Simulation summary

formula & symmetry & system & functional & remark & result \\
\hline
interstitial fluorine in amorphous indium gallium oxide (In:Ga = 1:1) & - & - & DD-PBE0 & a learned potential made the glass; not checked against measurements; a lower hop is often missed; one hop doesn't show how mobile it is & site-to-site standard deviation of the lowest single-hop migration barrier of F in charge state -1 0.28 eV \\
amorphous multicomponent oxide with In, Ga and Zn cations in a mole ratio of 2:1:3 & - & Ga atom (bonded to 4 O; 3.74 Å from the defect) at an O vacancy (charge +2; the missing O was bonded to 2 In and 1 Zn; nearest metals Zn at 2.3 Å, In at 2.3 Å, In at 2.8 Å, In at 3.1 Å and In at 3.2 Å) & HSE06 on r2SCAN geometries & such values missed their lab check; a learned potential made the glass & ⁷¹Ga NMR quadrupolar coupling parameter C_Q -14.0 MHz \\
amorphous multicomponent oxide with In, Ga and Zn cations in a mole ratio of 1:3:6 & - & O atom (neighbours Zn at 2.04 Å (which has 5 O), Zn at 2.07 Å (4 O), In at 2.08 Å (5 O), Zn at 2.15 Å (4 O); 2.41 Å from the defect) at an O vacancy (charge +2; the missing O was bonded to 1 In and 3 Zn; nearest metals Zn at 2.2 Å, Zn at 2.2 Å, Zn at 2.3 Å, In at 2.4 Å and Zn at 3.0 Å) & r2SCAN with half a core hole & such values missed their lab check; a learned potential made the glass; includes a lasting rearrangement of the glass & ΔE$_{onset}$ (O K-edge XAS, relative to the same atom without the defect) -0.26 eV; O K-edge absorption centroid shift relative to the same atom without the defect 0.15 eV \\
amorphous Ga-Zn oxide (Ga:Zn = 5:1) & - & O atom (bonded to 3 Ga and 1 Zn at 1.91 to 2.39 Å), defect-free, quenched sample 7 & r2SCAN meta-GGA & such values missed their lab check; a learned potential made the glass & ¹⁷O C_Q 2.83 MHz; EFG asymmetry parameter η 0.37 \\
CuLaP$_{2}$S$_{6}$ (monolayer, CuInP$_{2}$S$_{6}$-type) & - & row-wise antipolar order (alternate rows of unit cells flipped), polar-phase lattice constants & DFT (PBEsol) & not checked against measurements & energy difference from the polar phase -223.40 meV per 10-atom cell \\
adsorbate-free Al (111) facet & - & Sn atom (in C6H18N3Sn; bonded to 3 N, and to 2 Al of the surface) of reacted Sn(NMe2)4 (split into C6H18N3Sn (on Al) and C2H6N (on Al)), θ = 0.91 nm⁻² & r2SCAN ΔSCF on r2SCAN+rVV10 geometries & its lab check passed, but had no case like this; its calibration, in a metal, may not carry over; other products may be lower & BE(Sn 3d5/2) relative to the Fermi edge with single-line experimental calibration 485.00 eV \\
(110)-oriented germanium with hydrogen surface termination outside the reaction site & - & band of the bend of GeH bonded to three Ge (4 modes per cell) beside the reacting site before the step H2S(g) → SH* + H* (at two bonded surface atoms (bare Ge and bare Ge)), 1.4 nm² per periodic cell & r2SCAN+rVV10 & not checked against measurements & integrated IR absorption intensity per cell, polarised along the surface normal 2.4 km/mol \\
SiHN(C(CH$_{3}$)(NCH(CH$_{3}$)$_{2}$))(CH(CH$_{3}$)$_{2}$)* → iPr-amd* + SiH* on the Co/Si-terminated CoSi$_{2}$(110) surface & - & iPr-amd: N,N'-diisopropylacetamidinate & optB88-vdW//rev-vdW-DF2 & the same calculation in rev-vdW-DF2 missed its lab check; the barrier may be too low, as DFT didn't follow the whole path & forward barrier E$_{a}$,fwd, referenced to the adsorbed reactant 0.66 eV \\
a Si dangling bond (backed by three N) with added SH near the interface of Si3N4 on the polar faces of GaN & - & 5.1 Å into the amorphous Si3N4 from interface 2, the N face, (000-1), of GaN against Si3N4 & r2SCAN meta-GGA & one site in one model; this method missed its lab check & relaxed S-H bond length, charge 0 1.349 angstrom; harmonic S-H stretching-mode wavenumber (q = 0) 2533 cm⁻¹; anharmonically corrected S-H stretching frequency, q = 0 2384 cm⁻¹; S-D stretch frequency in the harmonic approximation, charge state 0 1819 cm⁻¹; anharmonic S-D stretch wavenumber at charge state 0 1742 cm⁻¹ \\
Ge$_{4}$Se$_{3}$S & P$\bar{1}$ & Nb$_{\mathrm{Ge}}$, ordered alloy, Wyckoff position 2i with 1 S and 2 Se neighbors at an average distance of 2.53 Å & DD-RSH-CAM & - & distance between Nb and its nearest neighbor S in the +2 charge state 2.38 angstrom; niobium displacement from the lattice site in the +2 charge state 0.47 angstrom; distance between Nb and its nearest neighbor S in the +1 charge state 2.49 angstrom; niobium displacement from the lattice site in the +1 charge state 0.52 angstrom; distance between Nb and its nearest neighbor S in the 0 charge state 2.53 angstrom; niobium displacement from the lattice site in the 0 charge state 0.74 angstrom \\
beta-Ga$_{2}$O$_{3}$ & - & Hf$_{\mathrm{Ga}}$-v$_{\mathrm{Ga}}$, charge -2, on the Ga site with 4 O at 1.84 to 1.87 Å, atom: O with 2 Ga at 1.95 to 1.96 Å and 1 Hf at 2.04 Å, 2.0 Å from the defect & r2SCAN meta-GGA & - & QTAIM atomic charge of O in the ground state -1.30 e; O Bader charge variation ΔQ with respect to the perfect lattice 0.00 e \\
c-BN & - & argon interstitial migration, path: the lowest for long-range travel, charge 0 & r2SCAN meta-GGA & a rival form or path lies close; not checked against measurements & lowest principal value of the migration dipole tensor, P$_{saddle}$ − ⟨P$_{ground}$⟩ with the ground state averaged over its orientations (positive when it dilates the lattice) -27.4 eV; ΔP$_{2}$ (ΔP$_{1}$ ≤ ΔP$_{2}$ ≤ ΔP$_{3}$), principal values of the saddle-point elastic dipole minus the orientation-averaged ground-state dipole, positive = expansive -5.4 eV; highest principal value of the activation elastic dipole tensor (saddle point minus orientation-averaged ground state, positive for expansion) 38.5 eV \\